{"compound": "Ag₂CoSn", "space_group": "P4/nmm", "method": "GGA-PBE", "remark": "doubtful: it includes the strain energy of another functional's geometry", "E_form [eV atom⁻¹]": 0.20}
{"compound": "ordered In₀.₂₅Ga₀.₇₅Se", "space_group": "P3m1", "method": "r2SCAN+D3(BJ)", "a [angstrom]": 3.817, "unit-cell edge length c [angstrom]": 16.26}
{"compound": "ordered Zr₀.₅Ti₀.₅O₂ (010)", "space_group": "P2₁/m", "system": "d_slab = 7.2 Å", "method": "DFT-LDA", "remark": "doubtful: it includes the strain energy of another functional's geometry", "E_surf [J m⁻²]": 0.94}
{"compound": "GaP", "space_group": "R3̄m", "system": "Ge substituting for Ga, 1 of 26 replaced", "method": "r2SCAN+D3(BJ)", "remark": "doubtful", "substitution energy [eV]": 1.30}